When the Se_Sb defect in cubic CsK2Sb (1-in-8 replacement) is calculated with HSE06 (remark: doubtful), the substitution energy is -0.34 eV.